Computed values

| compound | symmetry | case | method | remark | result |
|---|---|---|---|---|---|
| ZrMoGeSi$_{3}$ | Amm2, no. 38 | ε_[100] = -2.25%, uniaxial | PET-OMAD-S (machine-learned potential) | - | strain energy 5.763 meV atom⁻¹; axial stress under uniaxial loading (tensile positive) -5.462 GPa |
| YScNb$_{2}$O$_{8}$ | P2, no. 3 | ε$_{biax}$ = -0.75% in the (001) plane | PBEsol | - | longest Y bond length in the first coordination shell 2.459 Å; out-of-plane strain ε$_{⊥}$ for the (001) orientation 0.434 % |
| Li7Mn4CoO12 | C2 | +2% biaxial strain in the (001) plane | LDA | not the ground state | maximum local spin moment 3.353 Bohr magnetons |
| BaScBO3F2 | P-62c | - | PBEsol | - | calculated density 4.549 g/cm^3; avg. NN distance r$_{NN}$ 1.803 Å; length of lattice vector a 4.966 Å; c-axis length 9.541 Å; ⟨d⟩ from the Sc site to its 5 NNs 2.023 Å |